Calculated properties

ordered Sc0.5Al0.5N (P4/mmm) (at 9 GPa) was studied in DFT (PBE) (remark: doubtful), where its relative permittivity ε_r (electronic contribution, averaged over directions) equals 9.631.